Computed values

amorphous InGaZnO₄ generated with a cooling rate of 270 K/ps, O atom (bonded to 2 In and 1 Ga at 1.80 to 2.14 Å), defect-free, quenched sample 4 by r2SCAN with semicore states (remark: such values missed their lab check; a learned potential made the glass) => quadrupole coupling C_Q of ¹⁷O 5.60 MHz